DFT results

formula  symmetry  system  method  remark  result
gaseous HfCp(NMe2)  -  name: (cyclopentadienyl)(dimethylamido)hafnium  ωB97M-V//ωB97X-D3(BJ)  spin-contaminated  lowest-energy spin multiplicity 1
one K atom on free-standing monolayer h-BN with a 21.8° tilt boundary of pentagons and heptagons, with B-B bonds  -  -  r2SCAN+rVV10  not checked against measurements  through-sheet diffusion barrier from above, starting at the landing site 8.29 eV; activation energy for passing through the sheet from below, starting from the landing site 8.25 eV
reaction Co(tmeda)Cl* → CoCl* + tmeda* on Co/Si-terminated CoSi(100) precovered with 15.4 Si per nm²  -  1.56 nm² cell, tmeda: tetramethylethylenediamine  harmonic transition-state theory on rev-vdW-DF2  this method missed its lab check on clean surfaces' barriers; the surface itself rearranges; the layer rearranges into a higher form than its reference, and a lower one may exist; an adsorbed state may be short-lived; the saddle has no imaginary mode on a rigid slab; the layer is metastable; a lower path, on which other bonds change too, may exist; DFT didn't follow the whole path; the saddle is mainly another motion than the bond's breaking  log₁₀(k_−1/s⁻¹), reverse step, per site with θ = 1 for each reacting adsorbate, T = 300 °C 7.2
corundum (Al₂O₃)  -  Pb_Al center, charge state +1, free-carrier scattering neglected, directionally averaged  PBEsol (partly with r2SCAN force constants) + T-matrix and Boltzmann transport  the same calculation in r2SCAN missed its lab check on dopants that give free carriers; the defect's scattering is probably a little low; may not be converged in the phonon mesh  lattice thermal conductivity (LTC) with 1 × 10^17 defects/cm^3 at T = 300 K 36.4 W/m-K; phononic thermal conductivity at 300 K with 1 × 10¹⁸ defects per cubic centimeter 36.0 W/m-K; κ_L at 300 K with 1 × 10¹⁹ defects/cm³ 33.3 W/m-K; κ_ph (T = 300 K, N_def = 1 × 10²⁰ cm⁻³) 24.2 W/m-K; phononic thermal conductivity at 300 K with 1 × 10²¹ defects per cubic centimetre 9.92 W/m-K
amorphous In-Ga-Zn oxide (In:Ga:Zn = 4:2:3)  -  12 O atoms (those within 4 Å of the defect) at an O vacancy holding one H (charge +1; as H on metal; the missing O was bonded to 1 In, 1 Ga and 1 Zn; nearest metals Ga at 2.0 Å, Zn at 2.0 Å, In at 2.2 Å, In at 3.2 Å and In at 3.3 Å)  r²SCAN  not checked against measurements; a learned potential made the glass; includes a lasting rearrangement of the glass; without the cell's charged background, about 0.2 eV higher per unit of positive charge  average initial-state O 1s BE shift vs. the same atoms in the defect-free cell 0.18 eV
InGaZnO₄  P2/m  Sb_Ga center, Ga and Zn ordered in rows, charge +1, spin 1/2, about Cs symmetry, nucleus: Ga with 5 O at 1.85 to 2.24 Å, 3.43 Å from the atom with the most spin, mean of 2 alike  r2SCAN on HSE06 geometries  this charge is never the stable one; the isotropic part lacks core polarization; in a test radical the isotropic part was over 25% off the all-electron value  ⁶⁹Ga isotropic hyperfine coupling 153 MHz; b(⁶⁹Ga) (axial hf term, A∥ = a + 2b) 5.49 MHz
clean (110) facet of W  -  MoCl5 adsorbed on a full inhibitor layer of diethyl disulfide (bound by Et2S2 → 2 C2H5S*; 2.7 per nm²), less one molecule per cell,, at a gas pressure of 10 Pa, in a 1.48 nm² simulation cell  transition-state theory on rev-vdW-DF2//r2SCAN+rVV10  not checked against measurements; the inhibitors move aside, over an unknown barrier; with estimated vibrations  lg θ_eq for molecular adsorption at 400 °C, with no reactions considered 0.0
OH-terminated m-HfO₂(1̄11) (terminal OH: 2.3 nm⁻², bridging OH: 2.3 nm⁻²)  -  surface O atom (bonded to 2 Hf, and to Hf of the adsorbate; 0.6 Å below the adsorbate-free surface's top heavy atom) beside the adsorbed product of the step O-H* + HfI4 → O-HfI3* + HI, at a coverage of 0.76/nm²  r2SCAN ΔSCF on r2SCAN+rVV10 geometries  its lab check passed, but had no case like this; the product may have lower forms  O 1s XPS peak position on a binding-energy scale zeroed at the adsorbate-free surface's vacuum level and calibrated with one measured line 535.38 eV; O 1s core-level shift with respect to the substrate line 0.18 eV; initial-state component of the O 1s binding energy shift with respect to the substrate line 0.20 eV; final-state (screening) contribution to the O 1s binding energy shift from the substrate line -0.02 eV
Mo(CH2CHCH2)Cp(CO)2 adsorbed on Mo(321)  -  -  detailed balance with unit sticking on RPBE//rev-vdW-DF2  the same calculation in rev-vdW-DF2 missed its lab check on binding energies; some starts fell apart, so it may be short-lived  log10(k_d/s⁻¹) for desorption at 200 °C -6.6; log10(k_d/s⁻¹) for desorption at 300 °C -1.8; log10(k_d/s⁻¹) for desorption at 400 °C 1.5
the gas-phase reaction AlH2(CH2CHCH2) → AlH + CH3CHCH2  -  -  ωB97M(2)//PBE0-D3(BJ)  the same calculation in ωB97M-V missed its lab check  ΔH_rxn at 298 K 126.6 kJ/mol
baddeleyite (ZrO₂)  -  V_O center, charge +1, spin 1/2, on the O site with 3 Zr at a mean 2.09 Å, about C1 symmetry, nucleus: O with 4 Zr at 2.10 to 2.28 Å, 4.98 Å from the atom with the most spin  PBEsol on HSE06 geometries  -  isotropic ¹⁷O HFCC -5.51 MHz; b(¹⁷O) in A∥ = a + 2b -1.32 MHz; Voronoi spin population of the atom 0.010 electrons
amorphous multicomponent oxide with In, Ga and Zn cations in a mole ratio of 1:3:6  -  Zn atom (bonded to 5 O at 1.95 to 2.31 Å), undefected host, quenched structure no. 2  LAK on r2SCAN geometries  such values missed their lab check; a learned potential made the glass; the sign means little, as η is near 1  ⁶⁷Zn NQCC (C_Q) -11.5 MHz
cubic zinc-blende GaN with 16.7% of the cations substituted by Sc  -  σ = 0, single SQS configuration, Ga₄₀Sc₈N₄₈  r²SCAN  not checked against measurements  total energy difference with respect to the wurtzite phase 34.4 meV per formula unit
one Ga atom on free-standing single-layer h-BN with a tetravacancy (one N and its three neighbours) having 6 H-terminated rim atoms, one H each  -  -  HSE06+rVV10 on r2SCAN+rVV10 geometries  not checked against measurements  out-of-plane migration barrier through the layer from the landing site 1.09 eV
H-transfer step from adsorbed CH₃CH₂CHC to the Ru(0001) surface, CH₃CH₂CHC* → CH₃CHCHC* + H*  -  -  rev-vdW-DF2  -  r(C···H) of the scissile bond in the transition structure 1.65 angstrom; magnitude of the TS imaginary frequency with the slab atoms held fixed 904 cm^-1; q_Bader(ads) at the TS -0.61 e; zero-point energy correction to the forward activation energy -0.16 eV
amorphous In-Ga-O with In:Ga = 1:1  -  Ga atom (bonded to 4 O; 3.60 Å from the defect) at interstitial H (charge -1; as H on metal; nearest metals In at 1.7 Å, In at 2.0 Å, Ga at 3.2 Å, Ga at 3.5 Å and In at 3.5 Å)  r²SCAN  not checked against measurements; a learned potential made the glass; usually not the lowest form at this charge; includes a lasting rearrangement of the glass; without the cell's charged background, about 0.2 eV higher per unit of positive charge; with the core hole its sign may differ  initial-state Ga 1s core-level shift (CLS) from the mean Ga binding energy in the defect-free film 0.10 eV; Ga 1s binding energy shift without final-state effects, relative to the same atom in the absence of the defect -0.15 eV
benzene adsorbed on amorphous SiO2 with 4.1 F per nm²  -  molecular adsorbate, areal density 0.69 nm⁻²  r2SCAN+rVV10  one small patch, and a learned potential made the glass; the surface is metastable, as it has a lower form  net Bader charge of the adsorbate 0.04 e; ΔE_vac on adsorption -0.08 eV
gas-phase dissociative electron attachment e⁻ + MoCp2Me2 → MoCp2Me + CH3⁻  -  -  r2SCAN-D4//ωB97X-D3(BJ)  not checked against measurements  0 K thermochemical threshold energy 1.82 eV
free pair of neutral niobium atoms  -  lowest electronic state found, relative to the separated-atom limit  scalar-relativistic LDA  not checked against measurements  interaction energy at a separation of 1.3 Å 33.49 eV; interaction energy at a separation of 1.4 Å 16.49 eV; interaction energy at a separation of 1.5 Å 6.080 eV; interaction energy at a separation of 1.6 Å -0.045 eV; interaction energy at a separation of 1.8 Å -5.295 eV; interaction energy at a separation of 2 Å -6.447 eV
LaF₃ bulk  P-3c1  etch reaction LaF3(s) + Hdmae(g) → LaF2(dmae)(g) + HF(g) (dmae = 2-dimethylaminoethoxide)  ωB97M-V//r2SCAN+rVV10  only r2SCAN+rVV10 has a lab check's verdict  overall reaction energy per removed atom 4.74 eV
gas-phase proton-transfer reaction SiH₂Cl₂ + HCOOH → SiHCl₂OCHO + H₂  -  -  PBE0-D3(BJ)//ωB97X-D3(BJ)  -  heat of reaction ΔH at 298 K -70.7 kJ/mol
polar orthorhombic ZrO₂ with Sn substituting for 12.5% of the cations  -  σ = 0, single SQS configuration, Zr₂₈Sn₄O₆₄  r2SCAN+rVV10  not checked against measurements  calculated band gap (counting any defect levels) 4.21 eV
short-circuited Ta(110)/Pca2_1-Hf₀.₅Zr₀.₅O₂(001)/Ta(110) heterostructure  -  8 cation planes thick, ordered alloy, bcc Ta strained to fit the film, abrupt single-domain model, polarization counted from cubic fluorite, at the interface that the polarization points away from  r2SCAN+rVV10  not checked against measurements  interlayer spacing between the last cation layer of the film and the first electrode layer 2.87 angstrom; buckling of the interfacial electrode plane 0.22 angstrom; σ_Bader (electrode half next to the interface) 4.86 e/nm²; average Bader charge per O atom in the film's outermost O layer -1.36 e; z(outermost O) − z(outermost cations) in the film (z pointing outward) 1.63 angstrom
aqueous OH⁻ etch step on SiN_x (cage cluster Si₄(NH)₆, Si-N bond broken at corner SiF-NH, other corners H-passivated)  -  3 extra explicit H2O, [etchant] = 1 M, associative pathway  PBE0-D3(BJ)/SMD//B3LYP-D4  this method missed its lab check  G_rel of the product complex (25 °C, reference: infinitely separated reactants) -111.0 kJ/mol